Within DFT (PBEsol), a chromium-for-tantalum substitution in monoclinic TaAu4 in C2/m, #12 (1 in 6) is found to have a cell length a of 9.077 angstrom, a lattice constant b of 4.090 angstrom, a cell length c of 6.426 angstrom, an average nearest-neighbor distance at the 12-coordinate dopant site of 2.871 angstrom and a volume change per atom of -0.425 %.